Formula  Case  Theory  Remark  Result
β-Si₃N₄(0001) with 6.0 F and 6.0 NH per nm²  C atom (in C4H10Al; bonded to 3 H and C; one of 2 alike) of reacted AlEt3 (split into C4H10AlF (with F from the slab, on F) and C2H5 (on Si)), areal coverage of 0.67 per square nanometer  PBEsol ΔSCF on r²SCAN+rVV10 geometries  not checked against measurements; other products may be lower  C 1s CLS (zero at C attached to 3 H and C in gas-phase AlEt3) -0.53 eV
unsupported 6-cation-layer HfO₂ (100) slab cleaved from the antipolar Pbca phase  indexed in a 10.0 × 5.2 × 5.0 Å basis, double-sided NH₃ adsorption, 2 per side per 26 Å² cell  one-shot HSE06 on r²SCAN+rVV10 orbitals and geometries  not checked against measurements; the bare film is only metastable; sensitive to the arrangement of H  ΔIP vs. bare film (bulk VBM reference, mean of both surfaces) -3.35 eV